Computed values

Crystal	Space group	Case	Theory	Remark	Result	expt.
Co$_{3}$Ni$_{2}$Cu$_{2}$	C2/m	-	MACE-MPA-0 (machine-learned potential)	-	K$_{0}$ 182 GPa	-
BiPOS$_{2}$	P4/nmm	-	MACE-MPA-0+D3(BJ) (machine-learned potential)	-	E$_{form}$ -0.58 eV per atom	-
Zr$_{2}$PtNiSi$_{4}$	Cmc2$_{1}$	Cmc21-ordered, unlike-pair fraction 50%	r²SCAN	-	E$_{form}$ -0.50 eV per atom	-
Sc2V2O7	C2/m	no spin	r²SCAN	-	V/N 12.7 Å^3/atom	-
RuIrCo	P3m1	8 GPa	LAK	doubtful	V/N 13.2 Å^3/atom	-
TiVB2	Amm2	-	PBEsol+DMFT	-	largest persistent d-electron local moment in the paramagnet 0.165 μB; largest instantaneous d-shell magnetic moment 1.798 μB; quasiparticle mass enhancement factor m*/m$_{b}$ 1.184	-
Ti$_{2}$AlN	P6$_{3}$/mmc	-	HSEsol	-	V/N 12.7 Å^3/atom	-
Hf2TiVO8	Pmm2	+0.8% uniaxial strain along [010]	r²SCAN	-	a 3.828 Å; lattice constant b 3.936 Å; cell length c 9.983 Å; crystallographic density D$_{x}$ 6.445 g cm⁻³; average nearest-neighbor distance 1.962 Å; minimum first-shell distance around V 1.876 Å	-
SrO (strontium oxide)	P6$_{3}$/mmc	-	MACE-MPA-0 (machine-learned potential)	-	E$_{form}$ -2.81 eV per atom	SrO (rock salt, Fm-3m): formation enthalpy = -141 kcal/mol
YMn2C2	I4/mmm	ferromagnetic order	PBEsol	-	density of states within about 0.4 eV of the Fermi energy 0.798 states/eV per atom; spin polarization ratio near the Fermi energy -3.79 %; largest atomic spin magnetic moment 0.593 μB	-
CoNiSi$_{2}$	Pmc2$_{1}$	-	PBEsol	-	calculated bandgap energy 0.00 eV	-
Sc$_{3}$CoGa$_{3}$Ge$_{2}$	P$\bar{6}$2m	uniaxial strain ∥ [1$\bar{1}$00]: +1.5%	HSE06	-	calculated bandgap energy 0.00 eV	-
USbBi	P4/nmm	+3.6% (100) biaxial strain	HLE17	-	magnetic moment 1.06 μB per atom	-
Hf2FeCd	P4/mmm	-	PET-OMat-S (machine-learned potential)	-	K$_{0}$ 104 GPa	-
SrMnSeO$_{6}$	P312	-	TM	-	calculated bandgap energy 1.14 eV	-
HfTi$_{2}$SnS$_{8}$	P3m1	-	SCAN0	-	calculated E$_{g}$^dir 2.254 eV	-
PdSBr	C2/m	+3% biaxial strain in the (001) plane	HSE12	-	calculated E$_{g}$^dir 2.087 eV	-
VW$_{2}$Si$_{6}$	Immm	-	r²SCAN	-	a 3.189 Å; lattice constant b 7.786 Å; cell length c 9.534 Å; crystallographic density D$_{x}$ 8.238 g cm⁻³; average nearest-neighbor distance 2.563 Å; minimum first-shell distance around Si 2.538 Å	-
ordered Hf$_{0.75}$Zr$_{0.25}$Se$_{1.75}$Te$_{0.25}$	P3m1	-	r²SCAN+rVV10	-	E$_{form}$ -1.49 eV per atom	-
SrPtI$_{6}$	R$\bar{3}$m	-	PET-OMat-S+D3(BJ) (machine-learned potential)	-	E$_{form}$ -0.97 eV per atom	-
Ba$_{2}$CdP$_{2}$	Cmc2$_{1}$	-	PET-MAD-S 1.6 (machine-learned potential)	without LO-TO splitting	highest optical phonon frequency at Γ 247 cm⁻¹	-
Sc$_{4}$Zr$_{2}$Al$_{2}$SiC	I4/mmm	uniaxial strain ∥ [100]: -2.4%	PET-OMat-S (machine-learned potential)	-	V/N 20.8 Å^3/atom	-
β-lead dioxide	-	sheared by +1.5% between the [001] and [110] axes	AM05	-	calculated bandgap energy 0.00 eV	unstrained PbO2 (β, P42/mnm): optical gap = 1.7 eV
Sr$_{6}$AsP$_{2}$At$_{3}$	C2/m	-	r²SCAN	doubtful	m$_{e}$* 0.45 m_0	-